Computed values

bare Ru(0001), band of the symmetric Ru-Ti stretch of Ti bonded to two Cl and four Ru (mixed with the symmetric Ti-Cl stretch of Cl bonded to Ru and Ti; one mode per cell) at the reacting site before the step TiCl2* → TiCl* + Cl* (earlier: TiCl4 dissociates at its bond to Cl, then the fragment gives Cl to the face), 1.0 nm² cell by r²SCAN+rVV10 (remark: not checked against measurements) => infrared intensity (per cell, field normal to the surface) 12 km/mol